Task: estimate the GGA-PBEsol result for Be2C (space group Fm-3m) (+1.6% uniaxial strain along [111], other dimensions held).
Answer: mean distance to the nearest neighbour 1.869 Å, shortest distance from C to its first shell of neighbours 1.869 Å and longest distance from C to its first shell of neighbours 1.899 Å

Task: estimate the GGA-PBEsol result for rhombohedral Rb1 S2 Y1 (space group R-3m) (biaxially strained by -3% in the (0001) plane, cell otherwise fixed).
Answer: mean distance to the nearest neighbour 2.827 Å, shortest distance from S to its first shell of neighbours 2.703 Å and longest distance from S to its first shell of neighbours 2.703 Å

Q: What does GGA-PBEsol give for ZnHgSeTe (space group R3m) (on the lattice of CdHgSeTe)?
A: The mean distance to the nearest neighbour is 2.688 Å and the mean distance from the Zn site to its 4 nearest neighbours is 2.679 Å.

Task: estimate the r2SCAN meta-GGA result for tetragonal Ag1 Au1 I2 (space group I4/mcm) (fixed AgTlI2 cell).
Answer: mean distance to the nearest neighbour 3.102 Å and mean distance from the Au site to its 14 nearest neighbours 3.836 Å

Task: estimate the r2SCAN meta-GGA result for hexagonal C2 Sc1 (space group P6/mmm) (fixed ScB2 cell).
Answer: mean distance to the nearest neighbour 2.056 Å and mean distance from the C site to its 3 nearest neighbours 1.817 Å

Q: What does GGA-PBEsol give for wurtzite aluminum nitride (biaxially strained by +2% in the (0001) plane, cell otherwise fixed)?
A: The mean distance to the nearest neighbour is 1.921 Å, the shortest distance from Al to its first shell of neighbours is 1.921 Å and the longest distance from Al to its first shell of neighbours is 1.922 Å.

Task: estimate the GGA-PBEsol result for L12 TiPd3 (space group Pm-3m) (uniaxial [001] strain of +1.6%, laterally clamped).
Answer: mean distance to the nearest neighbour 2.735 Å, shortest distance from Ti to its first shell of neighbours 2.735 Å and longest distance from Ti to its first shell of neighbours 2.757 Å

Task: estimate the GGA-PBEsol result for cubic Al1 Ta1 Ti1 W1 (space group F-43m) (fixed TiWMoAl cell).
Answer: mean distance to the nearest neighbour 2.708 Å and mean distance from the Ta site to its 8 nearest neighbours 2.708 Å

Q: What does GGA-PBEsol give for rock-salt strontium sulfide (sheared by +4.5% between the [001] and [110] axes)?
A: The mean distance to the nearest neighbour is 2.985 Å, the shortest distance from Sr to its first shell of neighbours is 2.985 Å and the longest distance from Sr to its first shell of neighbours is 2.985 Å.

Task: estimate the GGA-PBEsol result for trigonal Be1 Cd1 S1 Se1 (space group P3m1) (biaxially strained by -2.25% in the (0001) plane, cell otherwise fixed).
Answer: mean distance to the nearest neighbour 2.256 Å, shortest distance from Se to its first shell of neighbours 2.175 Å and longest distance from Se to its first shell of neighbours 2.175 Å

Task: estimate the GGA-PBEsol result for HfTaCN (space group P3m1) (on the lattice of HfZrCN).
Answer: mean distance to the nearest neighbour 2.268 Å and mean distance from the Ta site to its 6 nearest neighbours 2.267 Å

Q: What does GGA-PBEsol give for Al3P2Sb (space group I-4m2) (on the lattice of Ga3P2Sb)?
A: The mean distance to the nearest neighbour is 2.421 Å and the mean distance from the Al site to its 4 nearest neighbours is 2.455 Å.

Task: estimate the GGA-PBEsol result for MgZnO2 (space group P4/mmm) (+1.5% shear strain between [001] and [100]).
Answer: mean distance to the nearest neighbour 2.118 Å, shortest distance from Mg to its first shell of neighbours 2.118 Å and longest distance from Mg to its first shell of neighbours 2.123 Å

Q: What does GGA-PBEsol give for cubic In1 Pt3 (space group Pm-3m) (fixed Ag3In cell)?
A: The mean distance to the nearest neighbour is 2.926 Å and the mean distance from the Pt site to its 12 nearest neighbours is 2.926 Å.

Q: What does GGA-PBEsol give for InSc2N3 (space group I-4m2) (on the lattice of InGa2N3)?
A: The mean distance to the nearest neighbour is 2.006 Å and the mean distance from the Sc site to its 4 nearest neighbours is 1.997 Å.

Task: estimate the GGA-PBEsol result for cubic Ba1 Zn1 (space group Pm-3m) (fixed BaCd cell).
Answer: mean distance to the nearest neighbour 3.594 Å and mean distance from the Zn site to its 8 nearest neighbours 3.594 Å